* gaseous La(CF3), name: (trifluoromethyl)lanthanum: ωB97M-V//ωB97X-D3(BJ) (remark: not checked against measurements; spin-contaminated) electron affinity (adiabatic, anion rearranged) 2.43 eV
* Ta(N(CH3)2)3N adsorbed on N-terminated ε-TaN(10-11): rev-vdW-DF2 shortest adsorbate-to-substrate Ta–N bond distance 2.15 Å, shortest bond from adsorbate Ta to surface Ta 3.02 Å, shortest adsorbate-to-substrate H–Ta bond distance 2.26 Å, shortest adsorbate-to-substrate N–Ta bond distance 2.03 Å, d_max(Ta-N) within the adsorbate 2.23 Å, d_max(C-N) within the adsorbate 1.48 Å